First-principles data

tetragonal Fe₆CoPt [P4/mmm, tetragonal] by r2SCAN meta-GGA -> B0 199 GPa
cubic Cs₃Fe₃Ru₄O₁₆ [P4̄3m, cubic] by r2SCAN+U -> net magnetic moment per magnetic atom with unconstrained spin directions 0.43 Bohr magnetons